When the gas-phase EI fragmentation SiF<sub>4</sub> + e⁻ → [SiF<sub>3</sub>]⁺ + F + 2e⁻ is calculated with PBE0-D3(BJ)//ωB97X-D3(BJ) (remark: not checked against measurements), the thermochemical threshold energy at 0 K is 15.98 eV. We ran CCSD(T)//ωB97X-D3(BJ) on the gas-phase dissociative electron attachment e⁻ + PCl2(NHMe) → PCl2 + NHMe⁻ (remark: not checked against measurements) and found that its thermochemical threshold energy at 0 K is 2.90 eV.